Computed values

With r²SCAN+D3(BJ), we obtain for NiS2 (P63mc) (-2.4% uniaxial strain along [11-20]) a ⟨ε⊥⟩ of 0.814 %.
Calculations on HfNiGa (P-62m) (+2% uniaxial strain along [0001]) with r²SCAN yield a ⟨ε⊥⟩ of -0.729 %.
With r²SCAN, we obtain for TiNb3Co7Cu (R3m) (-1.5% uniaxial strain along [11-20]) a ⟨ε⊥⟩ of 0.426 %.
Calculations on MgTa2O6 (P42/mnm) (+3% uniaxial strain along [110]) with HSE yield a ⟨ε⊥⟩ of -0.349 %.
With r²SCAN, we obtain for Pd12AuSn3 (P4/mmm) (-2% uniaxial strain along [001]) a ⟨ε⊥⟩ of 0.871 %.
With HSE, we obtain for wurtzite ZnTe (P63mc) (-2% uniaxial strain along [11-20]) a ⟨ε⊥⟩ of 0.524 %.
With r²SCAN, we obtain for Hg3Be2S5 (R3m, no. 160) (-2% uniaxial deformation along [0001]) a ⟨ε⊥⟩ of 0.842 %.
With r²SCAN, we obtain for ScNi3Ga2 (P6_3/mmc, no. 194) (-3% uniaxial deformation along [0001]) a ⟨ε⊥⟩ of 0.721 %.
Calculations on LiYTi2O6 (R3, no. 146) (-0.5% uniaxial deformation along [11-20]) with HSE yield a ⟨ε⊥⟩ of 0.206 %.
Calculations on NbMoSe4 (P-3m1) (-1% uniaxial strain along [11-20]) with r²SCAN+D3(BJ) yield a ⟨ε⊥⟩ of 0.201 %.
Calculations on PdIn5 (P4/mmm, no. 123) (+1.5% uniaxial deformation along [110]) with r²SCAN yield a ⟨ε⊥⟩ of -0.550 %.
With r²SCAN, we obtain for Al2B6N5P3 (P3m1, no. 156) (+2% uniaxial deformation along [1-100]) a ⟨ε⊥⟩ of -0.565 %.